First-principles data

C GB diffusion in fcc Ir (along the Σ7 (321)[-111] symmetric tilt GB) was studied in RPBE (remark: the same calculation in r2SCAN missed its lab check), where its segregation energy from its most stable site in bulk Ir (negative if bound) equals -1.28 eV.